First-principles data

HSE06 hybrid DFT predicts that W3AgRh8 [#2] (middle pair) has a density of states within about 0.4 eV of the Fermi level of 0.480 states/eV per atom.
GFN1-xTB (tight binding) gives a neutral Se-on-Te antisite in Zr3SSe4Te [P3m1] (36-atom cell) a density of states within about 0.4 eV of the Fermi level of 1.174 states/eV per atom.
DFT (PBEsol) gives MgAg3Ga3 [#148] a density of states within about 0.4 eV of the Fermi level of 0.240 states/eV per atom.
rVV10 gives the neutral v_{Se} defect (site 1 of 3) in Hf4S5Se3 [#156] (36-atom cell, from the pure elements) a defect formation energy of 3.40 eV.
SG4 predicts that NbPt [#51] has a calculated band gap of 0.00 eV. Experiment gives NbPt (phase not stated) a band gap of 0 eV (a metal, no gap).
r2SCAN meta-GGA gives the Cd_{Co} defect in full-Heusler Co2FeAl (1 in 16) a density of states within about 0.4 eV of the Fermi level of 0.275 states/eV per atom, a spin polarisation near the Fermi level of 22.25 %, a net spin moment of the cell of 43 μB and a largest spin moment on one atom of 3.042 μB.
HSE06 hybrid DFT predicts that the neutral Ti_{Na} defect in sodium lanthanum titanate [#146] (40-atom cell) has a calculated widest gap near the Fermi level of 2.874 eV and a calculated gap between filled and empty levels of 0.000 eV.
r2SCAN meta-GGA predicts that the neutral F_{i} defect in RbSbTe2 [#160] (28-atom cell, from the pure elements) (remark: doubtful: it includes the strain energy of another functional's geometry) has a defect formation energy of -2.95 eV.
DFT (PBEsol) gives Ge2Si2C [#44] a lowest optical phonon at the zone centre (negative if imaginary) of 70.90 cm⁻¹.
HSE06 hybrid DFT gives a (11-20)-oriented film of BaRhTeO6 (about 8 Å thick (on the ordered crystal's own axes), with Se for the outermost O) a net moment of 0.04 μB/atom.
HSE12s gives the (110) surface of CaLaCuGa [F-43m] (10.2 Å film) a calculated band gap of 0.00 eV.
rMS-RPBEl gives the (010) surface plane of NpPt [#63] (20.6 Å film) (remark: doubtful: it includes the strain energy of another functional's geometry) a surface energy of 1.03 J/m2.
DFT-LDA predicts that the Ti_{Ga} defect in gallium(II) sulfide [#166] (25% Ti) (remark: doubtful) has a net spin moment of the cell of 0.002 μB and a largest spin moment on one atom of 0.001 μB.
r2SCAN meta-GGA gives the Y_{La} defect (next to 8 Ag and 6 La) in La5Ag3 [#123] (1 in 20) a density of states within about 0.4 eV of the Fermi level of 1.139 states/eV per atom.
HSE06 hybrid DFT gives the neutral v_{Sb} defect (next to 1 Al and 3 Ga) in In2Ga4AlSb7 [#44] (28-atom cell) a calculated gap between filled and empty levels of 0.000 eV.
DFT (PBEsol) gives the neutral Cu_{i} defect in Na5CuO2Te [#123] (36-atom cell, from the pure elements) a defect formation energy of 2.41 eV.
OFR2 predicts that Ta2NbW4 [Cm] has a density of states within about 0.4 eV of the Fermi level of 0.669 states/eV per atom.
HSE06 hybrid DFT gives the (001) surface plane of GeSi3 [#59] (21.9 Å film, hydrogen-capped) a calculated band gap of 1.34 eV.
DFT (PBEsol) predicts that the neutral v_{Pt} defect (8-fold site) in Nb4Pt5Ge5 [#5] (28-atom cell, from the pure elements) has a defect formation energy of 3.06 eV.
DFT (PBEsol) predicts that Mg2CdZn2Se5 [#160] has a mean electron mass of 0.11 m_e.
PBEsol+SOC gives the (11-20) surface of Ce2O2S [P-3m1] (7.8 Å film) a net moment of 0.36 μB/atom.
HSE12 gives Pt substituting for Ru in La3Ru [Pnma] (1 in 8) a density of states within about 0.4 eV of the Fermi level of 0.768 states/eV per atom.
r2SCAN meta-GGA gives the (001) surface plane of Pt6Ni2Al [#12] (7.7 Å film) a work function of 5.14 eV.
r²SCAN+SOC predicts that the (001) surface of Au3In [Pmmn] (20.5 Å film) has a density of states within about 0.2 eV of the Fermi level of 0.290 states/eV per atom.